At the r²SCAN+rVV10 on r²SCAN geometries level, one impact of a neutral 5 eV O atom on adsorbate-free monoclinic HfO2(-111) (incident along the normal, aimed at a point 0.1 Å from the highest Hf atom, on a line that passes 1.69 Å from O at the top and 0.10 Å from Hf 0.9 Å below the top, slab at 0 K, at the moment of the greatest force on the projectile) (remark: not checked against measurements; one trajectory, not a mean) shows a P.E. w.r.t. the resting slab and a non-interacting projectile of 3.87 eV.